## Mo2MnSe4S2 (space group Cc)
r2SCAN+rVV10 results
magnetic moment: 0.0 μB/atom

## Ir5Mn2GeB2 (space group P4/mbm)
DFT-r2SCAN results
magnetic moment: 0.0 μB/atom

## MgMn2S4 (space group Imma)
DFT-r2SCAN results
magnetic moment: 0.0 μB/atom

## PdGdH4 (space group Cmcm)
DFT-r2SCAN results
magnetic moment: 0.0 μB/atom